Computed values

DFT (PBEsol) gives Sc incorporated on the Ti sublattice in Heusler TiCo2Ga (substitution level 1/8) a lattice parameter a of 5.768 Å, an average distance from the dopant site to its 8 nearest neighbors of 2.553 Å and a change in cell volume per atom of 0.787 %.